Computed values

Crystal; System; Theory; Remark; Calculated mean energy of the As s level in the gap above the valence band edge [eV]; Calculated lowest energy of the As-derived s level in the gap, relative to the valence band maximum [eV]; Calculated As s gap-band top above the valence-band top [eV]; Filled fraction of the As s in-gap level [%]; Fraction of the As s level in the band gap residing on As [%]
monoclinic β polymorph of Ga2O3 (C2/m) with Ga-site As doping (site fraction 4.17%, dopant density 1.6×10²¹/cm³); dopants: neutral and periodic, site neighbors: 6 O, lattice: undoped r2SCAN, site symmetry: m, SOC: off; HSE06 on r²SCAN geometries; "not checked against measurements; another form is close in energy, and other methods may prefer it"; 2.02; 1.97; 2.07; 100; 30